First-principles data

Task: estimate the r2SCAN+D4 result for Si5N2S3Cl10 [P1].
Answer: net magnetic moment μ 0.00 μB per atom

Q: What does r2SCAN give for Ti2MoIn [F-43m]?
A: The net magnetic moment μ is 0.10 μB per atom.

Task: estimate the PBE result for KLiWO4 [P6_3].
Answer: net magnetic moment μ 0.00 μB per atom

Task: estimate the r2SCAN+rVV10 result for NaTlGa2Se4 [I422].
Answer: net magnetic moment μ 0.00 μB per atom

Q: What does r2SCAN give for CaCo2Ni3P3 [Cmcm]?
A: The net magnetic moment μ is 0.00 μB per atom.

Task: estimate the r2SCAN result for Gd2Au2Cd [P4/mbm].
Answer: net magnetic moment μ 3.02 μB per atom

Task: estimate the r2SCAN result for KBa3Sn3Cl13 [R3].
Answer: net magnetic moment μ 0.00 μB per atom

Q: What does HSE06 give for Ca2VO4 [P4_2/ncm]?
A: The net magnetic moment μ is 0.00 μB per atom.

Q: What does r2SCAN give for KNi2SbTe2 [P6_3/mmc]?
A: The net magnetic moment μ is 0.00 μB per atom.

Q: What does r2SCAN give for Zr2RuPtSb2 [R3m]?
A: The net magnetic moment μ is 0.00 μB per atom.

Task: estimate the PBE result for PrSCl [P21/c] (remark: 4f moments left out).
Answer: net magnetic moment μ 0.00 μB per atom

Task: estimate the r2SCAN result for BiTaO3S [Cmcm].
Answer: net magnetic moment μ 0.00 μB per atom

Q: What does r2SCAN give for ZnWO4 [C2/m]?
A: The net magnetic moment μ is 0.00 μB per atom.

Task: estimate the r2SCAN result for RbBeVO4 [F-43m].
Answer: net magnetic moment μ 0.00 μB per atom

Task: estimate the r2SCAN result for FePd2Cu [I4/mmm].
Answer: net magnetic moment μ 0.98 μB per atom

Q: What does PBEsol give for Ti2Co4CdSn [R-3m]?
A: The net magnetic moment μ is 0.26 μB per atom.

Q: What does HSE06 give for Zn2B2O5 [C2]?
A: The net magnetic moment μ is 0.00 μB per atom.

Task: estimate the r2SCAN+rVV10 result for Cr2SiO4 [Fddd].
Answer: net magnetic moment μ 0.00 μB per atom

Task: estimate the r2SCAN+U result for RbCo2F6 [Imma].
Answer: net magnetic moment μ 0.11 μB per atom

Task: estimate the r2SCAN result for LaFe2P4 [I4/mmm].
Answer: net magnetic moment μ 0.00 μB per atom

Q: What does r2SCAN+rVV10 give for Li2CdSe2 [P3m1]?
A: The net magnetic moment μ is 0.00 μB per atom.

Q: What does HSEsol give for NaAlPoTe [I2_12_12_1]?
A: The net magnetic moment μ is 0.00 μB per atom.

Task: estimate the r2SCAN result for Rb2KInF6 [I4/m].
Answer: net magnetic moment μ 0.00 μB per atom

Task: estimate the r2SCAN result for CaNi2MnO6 [C2].
Answer: net magnetic moment μ 0.00 μB per atom

Q: What does r2SCAN give for LiBaAuC4 [C2]?
A: The net magnetic moment μ is 0.00 μB per atom.

Task: estimate the r2SCAN result for elpasolite Rb2NaGaF6.
Answer: net magnetic moment μ 0.00 μB per atom

Task: estimate the r2SCAN+U result for LiCoSbO4 [P21/m].
Answer: net magnetic moment μ 0.00 μB per atom

Task: estimate the PBE result for Ti2AlN [P6_3/mmc].
Answer: net magnetic moment μ 0.00 μB per atom

Q: What does r2SCANh give for pyrochlore Y2Ti2O7?
A: The net magnetic moment μ is 0.00 μB per atom.

Q: What does r2SCAN+rVV10 give for Zr5SiSb3 [P6_3/mcm]?
A: The net magnetic moment μ is 0.00 μB per atom.

Task: estimate the r2SCAN+rVV10 result for Sc3Zr2P4 [C2/m].
Answer: net magnetic moment μ 0.00 μB per atom

Q: What does r2SCAN give for Na2Sn(C2O4)2 [C2/c]?
A: The net magnetic moment μ is 0.00 μB per atom.